{"compound": "Si dangling bond with three Si back-bonds in the near-interface region of Si(001) covered by HfO2", "system": "0.7 Å into the Si from interface 2, the lower (001) face of Si against HfO2, total charge 0, reaction: Si• + H2O → Si-OH + H", "method": "r2SCAN+rVV10", "remark": "one path at one site in one model; the released atom ends up bonded, not free; an end point may not be fully relaxed; more than one step, with one saddle converged; not checked against measurements", "apparent activation energy relative to the separated neutral dangling bond and gas-phase H2O [eV]": -0.69}
{"compound": "a Si dangling bond (backed by two Si and one O) near the interface of SiO2 on Si(001)", "system": "1.2 Å into the Si from interface 1, total charge 0, reaction: Si• + H2O → Si-OH + H", "method": "r2SCAN", "remark": "one path at one site in one model; the released atom ends up bonded, not free; an end point may not be fully relaxed; more than one step, with one saddle converged; not checked against measurements", "apparent activation energy relative to the separated neutral dangling bond and gas-phase H2O [eV]": 0.23}